orthorhombic MoTaB (Cmcm, No. 63) / r2SCAN / modulus of elasticity in shear: 178 GPa / Young's modulus of elasticity: 442 GPa
trigonal Ge2As2Se5 (P-3m1, No. 164) / HSE06 / theoretical bandgap energy: 0.7 eV
orthorhombic RuScY2 (031) (Pnma, No. 62) / r2SCAN / surface formation energy: 1.2 J/m^2
Y7Sc24MoO48 (R-3) / r2SCAN (remark: the magnetic order is undecided) / maximum local moment m_max: 1.70 μB / magnetization: 0.03 T / E(lowest non-FM order) − E(FM): 0.0 meV per magnetic atom
monoclinic ScTm7Pb16Sb8O48 (111) (C2, No. 5) / r2SCAN / surface formation energy: 1.1 J/m^2
monoclinic CdAg3F6 (P21/c, No. 14) / r2SCAN+rVV10 / elongation of the Wulff shape: 1.012 / equilibrium morphology flatness: 1.16 / fraction of the Wulff shape covered by the predominant {hkl} family: 25 % / mean surface energy of the equilibrium morphology: 0.57 J/m^2 / formation energy at a particle size of 5 nm: -1.522 eV atom⁻¹
orthorhombic Zn3Cs2GeSb4 (C222, No. 21) / r2SCAN / formation energy per atom: -0.3 eV atom⁻¹
orthorhombic MgSHI (Pmn21, No. 31), no spin / r2SCAN+rVV10 / formation energy per atom: -0.9 eV atom⁻¹